Calculated properties

We ran DFT (LDA) on CaHgNi4 in F-43m and found that its theoretical band gap is 0.0 eV.

We ran DFT-r2SCAN on MgLaCu2 in Fm-3m and found that its density of states within about 0.2 eV of the Fermi level is 0.816 states/eV per atom and its mean Fermi velocity is 4.184 10⁵ m/s.

When Sr2SnI6 in C2/m is calculated with DFT (LDA), the electron effective mass is 0.67 m_e.

We ran AM05 on ordered ZnGe0.5Si0.5N2 in I-42m (uniaxial strain ε = -3% along [001]) and found that its energy relative to the unstrained cell is 5.913 meV/atom and its uniaxial stress, positive in tension is -5.567 GPa.

When VNb2Mn3 in P4/mmm is calculated with DFT-r2SCAN, the volume is 13 Å³/atom.

We ran DFT-r2SCAN on Sr2Ca4TeSe4S in C2 and found that its mean electronic relative permittivity is 5.037 and its long-wavelength refractive index (mean over directions) is 2.244.

We ran DFT-HSE06 on D019 WCo3 (uniaxial strain ε = -3% along [0001]) (remark: doubtful) and found that its energy relative to the unstrained cell is 16.12 meV/atom and its uniaxial stress, positive in tension is -14.46 GPa.

When ZrRuSn in P-62m is calculated with PET-OMat-S (machine-learned potential), the formation energy is -0.5 eV/atom.